Computed values

HfNbO8Ti2 in Cm, #8, +0.8% biaxial strain in the (100) plane by SevenNet-l3i5 (machine-learned potential) => volume 13 Å³ per atom
IrMoO9W in P4mm, #99 by DFT-PBEsol => volume 13 Å³ per atom
MoSe2Te2W in P3m1, #156 by rVV10 => volume 24 Å³ per atom
monoclinic AlNbO4 in C2/m by DFT-PBEsol => volume 12 Å³ per atom